Computed values

At the PBE+D3(BJ) level, 1T-titanium(IV) selenide (P-3m1) (-3.6% biaxial strain parallel to (0001)) shows a density of electronic states g(E) within roughly 0.2 eV on either side of the Fermi level of 0.344 states/eV per atom, an average Fermi velocity of 4.892 10⁵ m/s, an energy difference ΔE with respect to the unstrained lattice of 23.85 meV/atom and an average in-plane stress (tensile positive) of -5.249 GPa. At the RPBE+D3 level, Br1 Cl3 K4 (R-3m) (+2% biaxial strain parallel to (0001)) shows a calculated smallest valence-to-conduction band gap at the same k-point of 5.053 eV.